Formula; Symmetry; Case; Functional; Remark; Log10 of the vacancies per host atom needed to trap half of the Br (100 °C); Log10 of the vacancies per host atom needed to trap half of the Br (400 °C); Log10 of the vacancies per host atom needed to trap half of the Br (800 °C)
Ni3Si; Pm-3m; Br trapped at a vacancy of Ni; RPBE on rescaled r²SCAN geometries; "not checked against measurements; the small cell strains the interstitial, raising its energy"; -53.0; -29.3; -18.3